PBEsol run on V3Rh2Pt (space group No. 123) (remark: without LO-TO splitting) finished: maximum zone-center phonon frequency (no LO-TO splitting) = 291 1/cm
PET-OMat-S (machine-learned potential) run on PbSn4SeTe4 (space group No. 107) finished: atomic volume = 32.8 Å^3/atom
HSE06 run on AgCuZnGeSe4 (space group No. 82) finished: computed E_gap = 1.07 eV
r²SCAN run on AgGaTe2O8 (space group No. 12) finished: mass per unit volume = 5.447 g cm⁻³, average nearest-neighbor distance ⟨d_NN⟩ = 1.879 Å, lattice parameter a = 8.303 Å, unit-cell parameter b = 5.716 Å, c-axis length = 7.214 Å, conventional-cell β = 92.78 °
HSE06 run on CaTiO3 (calcium titanate) (space group No. 148) finished: computed minimum vertical band gap = 5.436 eV; vs expt.: CaTiO3 (orthorhombic perovskite, Pnma): smallest direct gap 3.5 eV (Gamma-Gamma, approximate)
r²SCAN run on La2InCd (space group No. 123) finished: formation energy per atom = -0.51 eV/atom
PBEsol run on ScNbO4 (scandium niobate) (space group No. 12) finished: atomic volume = 13.6 Å^3/atom
MACE-MPA-0 (machine-learned potential) run on Y6Pd2LiAg3 (space group I4mm) finished: atomic volume = 23.6 Å^3/atom
HSE06 run on CaLa2Au (space group No. 166) finished: DOS within ~0.2 eV of E_F = 1.149 states/eV per atom, Fermi velocity averaged over the Fermi surface = 2.556 10⁵ m/s, isotropic shear modulus μ (Hill approximation) = 5.95 GPa, Hill-averaged Young's modulus = 16.28 GPa, second-order elastic constant C11 = 29.62 GPa, second-order elastic constant C12 = 16.03 GPa
BEEF-vdW run on EuAgTeF (space group No. 129) finished: atomic volume = 23.5 Å^3/atom
r2SCAN+rVV10 run on W2Mo2SSe7 (space group No. 156) finished: atomic volume = 20.3 Å^3/atom
HSE12s run on Li2MgZn (space group Fm-3m) finished: DOS within ~0.2 eV of E_F = 0.331 states/eV per atom, Fermi velocity averaged over the Fermi surface = 10.48 10⁵ m/s, isotropic shear modulus μ (Hill approximation) = 17.02 GPa, Hill-averaged Young's modulus = 42.81 GPa, second-order elastic constant C11 = 37.34 GPa, second-order elastic constant C12 = 25.49 GPa
PBEsol run on Cu5Si (pentacopper silicide) (space group No. 189), -3% axial strain in the [11-20] direction (remark: without LO-TO splitting) finished: maximum zone-center phonon frequency (no LO-TO splitting) = 296 1/cm
PBEsol run on Sr3Zn3BiAs2H3 (space group No. 146), P = 2.5 GPa finished: min. optical phonon freq. at Γ (imag. as negative) = 72.18 1/cm
r²SCAN run on Ag2FePbS4 (space group No. 42) finished: magnetization M = 0.00 Bohr magnetons per atom
r²SCAN run on Cd5STe4 (space group R3m), +1.6% uniaxial strain along [1-100], other dimensions held finished: computed E_gap = 0.69 eV